Calculated properties

| crystal | system | functional | remark | quadrupole coupling C_Q of ⁶⁷Zn [MHz] | field-gradient asymmetry η |
|---|---|---|---|---|---|
| InGaZnO₄ (amorphous, low density, 5.24 g/cm³) | Zn atom (neighbours O at 1.97, 2.00 and 2.04 Å; H at 1.63 Å; nearest metal Zn at 2.67 Å; 1.63 Å from the defect) at an O vacancy holding two H (charge +2; as one H on metal and a hydroxyl; the missing O was bonded to 2 In and 2 Zn; nearest metals Zn at 1.9 Å, Zn at 2.0 Å, In at 2.3 Å, In at 2.7 Å and Ga at 3.5 Å) | DFT-r2SCAN | such values missed their lab check; a learned potential made the glass; the sign means little, as η is near 1 | -14.4 | 0.96 |